DFT results

- NpPbTlBr₆ (space group P-31c, trigonal): r²SCAN+U magnetization M 0.4 μB/atom
- ilmenite-type SnTiO₃ (space group R-3, rhombohedral): r²SCAN+rVV10 C11 187 GPa, C12 59.9 GPa, C13 10.9 GPa, C33 26.6 GPa, C44 13.7 GPa, C14 1.9 GPa